Computed values

Crystal  Space group  System  Method  Result
KNbO3  Pm-3m  +2% biaxial strain in the (001) plane  DFT (PBEsol)  total energy per atom referenced to zero strain 13.30 meV atom⁻¹; direction-averaged in-plane stress σ<sub>ip</sub> (positive for tension) 8.287 GPa
AgCuNiBi  F-43m  on the lattice of AgCuNiSn  DFT (PBEsol)  electronic DOS in a window of about ±0.2 eV centered on the Fermi energy 0.334 states/eV per atom; average band velocity magnitude at E<sub>F</sub> 6.722 10⁵ m/s; largest single-site spin moment (m<sub>max</sub>) 0.000 μ_B